{"formula": "SrSiN2", "sg": "I-42d", "xc": "r²SCAN", "energy above the ground-state hull [meV/atom]": 58, "cohesive energy of the solid [eV per atom]": 5.34, "ρ [g/cc]": 4.54}